Simulation summary

## the aqueous conversion of [Au(C3H3O4)(H2O)3]²⁺ (square planar, singlet, ligand bound by 1 carboxyl O, protonated at carboxyl O) to [Au(C3H4O4)(OH)(H2O)2]²⁺ (square planar, singlet, ligand bound by 1 carboxyl O, protonated at carboxyl O ×2), balanced by liquid water; ligand, in any protonation state: malonate
r2SCAN-D4/SMD//B3LYP-D4 with no outer waters results
remark: not checked against measurements
ΔG° at 25 °C: 11.5 kJ mol⁻¹

## aqueous conversion of [Bi(C2H7NO)(OH)(H2O)3]²⁺ (pentagonal pyramidal, singlet, ligand bound by 1 alcohol OH and 1 amine N, protonated at coordinated alcohol O) to [Bi(C2H6NO)(H2O)4]²⁺ (pentagonal pyramidal, singlet, ligand bound by 1 alcohol O and 1 amine N), balanced by liquid water; ligand, in any protonation state: ethanolamine
r2SCAN-D4/SMD//B3LYP-D4 with no outer waters results
remark: not checked against measurements
ΔG° at 25 °C: 0.8 kJ mol⁻¹